Calculated properties

crystal, symmetry, theory, "calculated smallest direct band-gap energy E_g,dir [eV]", calculated density [g/cm3], decomposition energy (negative if stable) [meV/atom]
CsAlF4, I41/amd, HSE06, 9.02, 2.78, 41
RbKGeF6, P63mc, HSEsol, 8.84, 3.74, 0